Calculated properties

We ran r²SCAN on TiNb4Mo3 [R-3m] and found that its heat of formation is -0.10 eV atom⁻¹.
When Y2(CN2)3 [C2/m, no. 12] is calculated with HSE06, the calculated direct gap Eg^dir is 3.77 eV.